Ta2VMo [No. 225] was studied in r2SCAN, where its orbital-resolved DOS at EF for Ta 5d (eV⁻¹ per Ta atom) equals 0.61, its orbital-resolved DOS at EF for V 3d (eV⁻¹ per V atom) equals 0.92 and its orbital-resolved DOS at EF for Mo 4d (eV⁻¹ per Mo atom) equals 0.44.
V4Pt2CN [No. 164] was studied in r2SCAN, where its orbital-resolved DOS at EF for V 3d (eV⁻¹ per V atom) equals 0.86, its orbital-resolved DOS at EF for Pt 5d (eV⁻¹ per Pt atom) equals 0.53, its orbital-resolved DOS at EF for C 2p (eV⁻¹ per C atom) equals 0.045 and its orbital-resolved DOS at EF for N 2p (eV⁻¹ per N atom) equals 0.075.
Within r2SCAN, CaNi4Ir2 [I4/mmm] is found to have an orbital-resolved DOS at EF for Ca 3d (eV⁻¹ per Ca atom) of 0.11, an orbital-resolved DOS at EF for Ni 3d (eV⁻¹ per Ni atom) of 0.72 and an orbital-resolved DOS at EF for Ir 5d (eV⁻¹ per Ir atom) of 0.74.
Within r2SCAN, BaCu5Ga7 [No. 44] is found to have an orbital-resolved DOS at EF for Ba 5d (eV⁻¹ per Ba atom) of 0.39, an orbital-resolved DOS at EF for Cu 3d (eV⁻¹ per Cu atom) of 0.091, an orbital-resolved DOS at EF for Ga 4s (eV⁻¹ per Ga atom) of 0.075 and an orbital-resolved DOS at EF for Ga 4p (eV⁻¹ per Ga atom) of 0.25.